r²SCAN+rVV10 run on cluster of 2 rhenium atoms on the otherwise adsorbate-free (110) face of rutile TiO2, most stable of the structures adsorbed flat (remark: depends on the slab's thickness) finished: d_min(Re-Re) in the cluster = 2.33 Å, minimum distance to surface O atoms = 1.95 Å, overall charge state of the cluster from Bader charge analysis = 1.11 e, Hirshfeld-partitioned net spin moment on the supported cluster = 0.0 Bohr magnetons, energy to detach the cluster from the support with its shape held frozen (positive if bound) = 6.17 eV